DFT results

PBE0-D3(BJ)//ωB97X-D3(BJ) run on gas-phase dissociative electron attachment e⁻ + MoO(acac)2 → MoO(acac) + acac⁻, acac: acetylacetonato (remark: not checked against measurements; a ground state's spin is unsure) finished: thermodynamic energy threshold E_thr at 0 K = 1.45 eV
LAK on r2SCAN geometries run on amorphous multicomponent oxide with In, Ga and Zn cations in a mole ratio of 2:1:3, In atom (neighbours O at 2.10, 2.12, 2.17, 2.23, 2.26 and 2.35 Å; nearest metal In at 3.21 Å; 3.12 Å from the defect) at interstitial H (charge 0; as H on metal; nearest metals Zn at 1.8 Å, Zn at 1.9 Å, Zn at 2.6 Å, Ga at 2.6 Å and Zn at 3.0 Å) (remark: a learned potential made the glass; the structure isn't a minimum in HSE06; this form is never the stable one in HSE06) finished: atomic s spin population ρs in the PAW sphere = -0.001 electrons, p spin population ρp inside the atom's PAW sphere = -0.001 electrons, d spin density integrated over the atom's PAW sphere = 0.000 electrons
DFT-r2SCAN run on amorphous multicomponent oxide with In, Ga and Zn cations in a mole ratio of 1:1:2, Ga atom (neighbours O at 1.77, 1.78 and 1.83 Å; nearest metal Ga at 2.90 Å; 2.96 Å from the defect) at an O vacancy (charge +2; the missing O was bonded to 1 In, 1 Ga and 2 Zn; nearest metals Zn at 2.4 Å, In at 2.5 Å, Zn at 2.7 Å, Zn at 2.9 Å and Ga at 3.0 Å) (remark: such values missed their lab check; a learned potential made the glass; includes a lasting rearrangement of the glass) finished: ⁷¹Ga C_Q = 61.9 MHz, electric field gradient asymmetry parameter = 0.28
r2SCAN+rVV10 run on Sn single atom on pristine 2D hexagonal bilayer SiO2, free-standing, at the saddle point for penetration through the sheet finished: energy penalty for distorting the sheet = 0.70 eV
transition-state theory on HSE06-D3(BJ)//r2SCAN+rVV10 run on methylated amorphous SiO2 (a model of SiOCH), with 2.8 Si-CH3 and 1.4 OH per nm², reaction OH* + Hhfac → hfac* + H2O (Hhfac = hexafluoroacetylacetone (enol)), 1.45 nm² cell, gas at 10 Pa (remark: r2SCAN+rVV10 missed its lab check on sticking probabilities; one patch of a glass that a learned potential made; the slab may have a lower form) finished: Arrhenius Ea of the reaction from the adsorbed state at 250 °C = 1.21 eV, log10 of the rate constant from the adsorbed state in s⁻¹ at 250 °C = 1.0, log10(k_−1/s⁻¹) for the reverse step at 250 °C = 6.9, log10 γ (γ = reaction probability per collision) at 250 °C = -10.8
r2SCAN+rVV10 run on perovskite SrTiO3 with 2 La for Sr and 2 Sc for Ti in 8 formula units, one quasi-random cell, stress-free, space group Cc, pseudocubic axes a ≤ b ≤ c (remark: not checked against measurements) finished: lattice parameter a = 3.938 Å, lattice parameter b = 3.938 Å, c lattice parameter = 3.942 Å, cell volume per formula unit = 61.14 Å³, mean interoctahedral B–X–B bond angle = 164.3 deg, greatest deviation of any interaxial angle from 90° = 0.1 deg
r2SCAN+SOC run on Ti5Ge3 (titanium germanide) in P6_3/mcm, r2SCAN-optimized geometry finished: ρ₀λ product along a (constant mean free path approximation) = 28.9 ×10⁻¹⁶ Ω m², resistivity–mean free path product for transport along c, constant-λ approximation = 17.0 ×10⁻¹⁶ Ω m², ρλ (constant λ, from direction-averaged σ) = 23.5 ×10⁻¹⁶ Ω m²
DFT-r2SCAN run on GaN (gallium nitride), tungsten interstitial defect (W_i), M_tot = 0 μ_B at q = +6, M_tot = 1 μ_B at q = +5, metastable state at q = +5 (remark: the same atoms are lower as another defect; an unsure charge correction; one charge would lose its carrier to a band; such energies were too low in their lab check) finished: Eem^vert (e⁻ capture, initial q = +6) = 1.86 eV, vertical photoionization energy for hole emission from charge state +6 = 0.51 eV
PBEsol ΔSCF on r2SCAN+rVV10 geometries run on bare NiSi(010), in the setting Pnma, whose b is the shortest axis, surface Si atom (bonded to 4 Ni and Si, and to F of the adsorbate; 0.1 Å above the adsorbate-free surface's top heavy atom; one of 2 alike) beside reacted XeF2 (split into Xe (on Ni) and 2 × F (on Si)), coverage 0.89 per nm² (remark: its lab check passed, but had no case like this; the thin slab distorts; the surface is metastable, as it has a lower form; other products may be lower) finished: binding energy Eb of the silicon 2p3/2 level with respect to the Fermi energy after calibration to one experimental line = 100.21 eV, Si 2p3/2 core-level shift with respect to the substrate line = 0.44 eV
HSE06 (relaxed in HSE06) run on interstitial O2 in amorphous In-Ga-O (In:Ga = 1:1), average over sites adjacent to voids (remark: a learned potential made the glass; not checked against measurements, and a related check on crystals missed) finished: transition level ε(0/-2) measured down from the CBM = 0.62 eV, transition level ε(0/-1) measured down from the CBM = 0.70 eV, transition level ε(-1/-2) measured down from the CBM = 0.52 eV
r2SCAN + Landauer transport run on Sc at the Σ3 (111)[1-10] symmetric tilt grain boundary in bcc Mo, substituting for Mo, 2.91 solute atoms per nm² (remark: this method missed its lab check on pure metals' clean boundaries; may not be converged) finished: increase in resistance-area product over the clean boundary = 0.073 fΩ m², resistance-area product = 0.859 fΩ m², mean reflection coefficient for electrons = 51.0 %, G/A (Landauer) = 0.5931 ×10¹⁵ S/m²
RPBE//rev-vdW-DF2 run on SiH2I2 adsorbed on Si-terminated CoSi2(111) precovered with 4.0 (Cp) per nm², in-plane cell area 1.49 nm² (remark: the same calculation in rev-vdW-DF2 missed its lab check on clean surfaces) finished: adsorption energy, with more negative values meaning stronger binding = 0.29 eV
RPBE on r2SCAN geometries run on TaC (tantalum carbide) in Fm-3m, vacancy-mediated copper diffusion, occupying the Ta lattice site, associated with a missing Ta atom (remark: the same calculation in r2SCAN missed its lab check) finished: Ea for diffusion at constant cv = 4.08 eV
DFT-PBEsol run on held-flat layered hexagonal Al0.67Sc0.33N with 6.25% O substituting on the anion sublattice and 2.08% charge-compensating vacancies on the cation sublattice, zero external stress, random alloy modelled by one Al31Sc16N45O3 SQS (remark: not checked against measurements) finished: relative energy with respect to the wurtzite phase = 52.4 meV per formula unit
transition-state theory on PBEsol with r2SCAN+rVV10's prefactor run on Ir_1 on Cu(100) (remark: the same calculation in r2SCAN+rVV10 missed its lab check on barriers) finished: hopping rate per path in the easiest direction at 25 °C = 1.9e-08 s⁻¹, hopping rate per path in the easiest direction at 100 °C = 0.00022 s⁻¹, hopping rate per path in the easiest direction at 250 °C = 9.4 s⁻¹, hopping rate per path in the easiest direction at 400 °C = 3500 s⁻¹
ωB97X-D3(BJ) run on gaseous Mo(PF3)4, name: tetrakis(trifluorophosphine)molybdenum finished: Hirshfeld charge on Mo = 0.15 e, least positive Hirshfeld charge on one trifluorophosphine ligand = -0.09 e, most positive Hirshfeld charge on one trifluorophosphine ligand = 0.01 e
PBE0-D3(BJ)//ωB97X-D3(BJ) run on gas-phase dissociative electron attachment e⁻ + SnMe(OMe)2 → SnMe(OMe) + OCH3⁻ (remark: not checked against measurements) finished: thermodynamic energy threshold E_thr at 0 K = 0.36 eV
rev-vdW-DF2 run on θ-TaN(0001) with a full layer of NH in the next N sites and adsorbed ZrCl4, 1.12 intact molecules per nm² (remark: not checked against measurements; an idealized termination) finished: Ead (negative values indicate attraction to the surface) = -1.23 eV
G0W0 from r2SCAN + r2SCAN relaxation energies run on wurtzite AlN in P63mc, interstitial Si (remark: a lower state may be missing; the guest may have taken a host atom's site; an unsure finite-size correction; the host's gap may be too narrow; not converged with the cell's size; not checked against measurements) finished: transition level ε(+4/+2) measured from the VBM = 2.47 eV
ωB97X-D3(BJ) run on gaseous BiH3, name: bismuth trihydride finished: ω_harm (mode 1 of 6, numbered by increasing wavenumber) = 784 1/cm, ω_harm (mode 2 of 6, numbered by increasing wavenumber) = 803 1/cm, ω_harm (mode 3 of 6, numbered by increasing wavenumber) = 804 1/cm, ω_harm (mode 4 of 6, numbered by increasing wavenumber) = 1886 1/cm, ω_harm (mode 5 of 6, numbered by increasing wavenumber) = 1892 1/cm, ω_harm (mode 6 of 6, numbered by increasing wavenumber) = 1892 1/cm
ωB97M-V without VV10//ωB97X-D3(BJ) run on gaseous ZnMe(CF3), name: methyl(trifluoromethyl)zinc finished: permanent dipole moment = 3.06 D
r2SCAN+rVV10 run on polar orthorhombic (Pca21) Hf0.5Zr0.5O2 with Bi on 18.8% of the cation sites and compensating vacancies on 4.69% of the O sites, stress-free, one quasi-random Hf13Zr13Bi6O61 cell, lowest unconstrained path found for polarization reversal in 32 formula units finished: cell volume per cation at the saddle point = 35.35 Å³, calculated energy gap (at the transition state) = 2.8 eV
RPBE run on Rh in Fm-3m, V migration by the vacancy mechanism, path: the lowest for long-range travel, on Rh's site, paired with a vacancy of Rh finished: activation energy for migration = 1.48 eV
ωB97M-V//ωB97X-D3(BJ) run on the gas-phase dissociative electron attachment e⁻ + Zr(O)H → ZrH⁻ + O (remark: not checked against measurements) finished: thermodynamic energy threshold E_thr at 0 K = 7.11 eV